## Cd1 Hg2 Mg1 Se4 (space group No. 156), -3% biaxial strain in the (0001) plane
DFT (PBEsol) results
average volume per atom: 27 Å^3/atom